{"formula": "gold tin phosphide (AuSn5P4)", "sg": "I4/mmm", "xc": "PET-MAD-S 1.6 (machine-learned potential)", "G_Hill [GPa]": 32.42, "polycrystalline Young's modulus (Hill) [GPa]": 84.91, "elastic constant C11 [GPa]": 115.0, "elastic constant C12 [GPa]": 70.10, "elastic constant C13 [GPa]": 37.07, "elastic constant C33 [GPa]": 149.9}
{"formula": "Zr4CuGa intermetallic", "sg": "P4/mcc", "xc": "PBEsol", "G_Hill [GPa]": 25.34, "polycrystalline Young's modulus (Hill) [GPa]": 70.84, "elastic constant C11 [GPa]": 160.6, "elastic constant C12 [GPa]": 95.14, "elastic constant C13 [GPa]": 99.44, "elastic constant C33 [GPa]": 134.1}
{"formula": "titanium vanadium silicide (TiVSi4)", "sg": "C2/m", "xc": "SevenNet-l3i5 (machine-learned potential)", "G_Hill [GPa]": 54.62, "polycrystalline Young's modulus (Hill) [GPa]": 144.9, "νH": 0.327, "polycrystalline longitudinal sound velocity [km s⁻¹]": 7.061, "shear sound speed (polycrystalline) [km s⁻¹]": 3.582, "θD from the mean sound velocity [K]": 499.2}
{"formula": "calcium lanthanum germanide (Ca3LaGe2)", "sg": "Pmc21", "xc": "PET-MAD-S 1.6 (machine-learned potential)", "G_Hill [GPa]": 20.71, "polycrystalline Young's modulus (Hill) [GPa]": 53.55, "νH": 0.293, "polycrystalline longitudinal sound velocity [km s⁻¹]": 4.228, "shear sound speed (polycrystalline) [km s⁻¹]": 2.287, "θD from the mean sound velocity [K]": 249.4}
{"formula": "Co2PtNi2 intermetallic", "sg": "C2/m", "xc": "EAM (force field)", "G_Hill [GPa]": 62.76, "polycrystalline Young's modulus (Hill) [GPa]": 170.0, "νH": 0.355, "polycrystalline longitudinal sound velocity [km s⁻¹]": 4.732, "shear sound speed (polycrystalline) [km s⁻¹]": 2.246, "θD from the mean sound velocity [K]": 333.4}
{"formula": "Ga7N3Sb2As2", "sg": "P1", "xc": "PET-OMAD-S (machine-learned potential)", "G_Hill [GPa]": 47.57, "polycrystalline Young's modulus (Hill) [GPa]": 121.0, "max. Γ phonon freq. (computed cell) [1/cm]": 522.8, "mixing energy relative to Ga7N3As4 and Ga7N3Sb4 in the R3 structure [meV per atom]": 13.91, "νH": 0.272, "polycrystalline longitudinal sound velocity [km s⁻¹]": 5.008}
{"formula": "InAt3", "sg": "C2/m", "xc": "PET-MAD-S 1.6+D3(BJ) (machine-learned potential)", "G_Hill [GPa]": 8.89, "polycrystalline Young's modulus (Hill) [GPa]": 23.37, "νH": 0.315}
{"formula": "ScZrZn2 intermetallic", "sg": "Fm-3m", "xc": "PET-MAD-S 1.6 (machine-learned potential)", "G_Hill [GPa]": 18.76, "polycrystalline Young's modulus (Hill) [GPa]": 52.23, "elastic constant C11 [GPa]": 86.29, "elastic constant C12 [GPa]": 77.91, "elastic constant C44 [GPa]": 44.44, "νH": 0.392}
{"formula": "LiMn3Pt4Sn4 intermetallic", "sg": "P-43m", "xc": "SevenNet-l3i5 (machine-learned potential)", "G_Hill [GPa]": 20.62, "polycrystalline Young's modulus (Hill) [GPa]": 57.52, "max. Γ phonon freq. (computed cell) [1/cm]": 299.0, "mixing energy relative to LiPtSn and MnPtSn in the F-43m structure [meV per atom]": 14.72, "νH": 0.395, "polycrystalline longitudinal sound velocity [km s⁻¹]": 3.475}
{"formula": "ordered TiRhAs0.5P0.5", "sg": "P-4m2", "xc": "HSE06", "G_Hill [GPa]": 67.86, "polycrystalline Young's modulus (Hill) [GPa]": 181.7, "mixing energy relative to TiRhAs and TiRhP in the F-43m structure [meV per atom]": 5.271, "νH": 0.339, "polycrystalline longitudinal sound velocity [km s⁻¹]": 6.271, "shear sound speed (polycrystalline) [km s⁻¹]": 3.095}
{"formula": "IrNiCu2Ag3 intermetallic", "sg": "Cm", "xc": "MACE-MPA-0 (machine-learned potential)", "G_Hill [GPa]": 30.36, "polycrystalline Young's modulus (Hill) [GPa]": 84.18, "max. Γ phonon freq. (computed cell) [1/cm]": 218.8, "mixing energy relative to IrNiCu5 and IrNiAg5 in the Cm structure [meV per atom]": 55.65, "νH": 0.387, "polycrystalline longitudinal sound velocity [km s⁻¹]": 3.813}
{"formula": "SrInAlS4", "sg": "P4/nbm", "xc": "HSE06", "G_Hill [GPa]": 19.51, "polycrystalline Young's modulus (Hill) [GPa]": 49.29, "elastic constant C11 [GPa]": 55.53, "elastic constant C12 [GPa]": 18.75, "elastic constant C13 [GPa]": 16.15, "elastic constant C33 [GPa]": 111.3}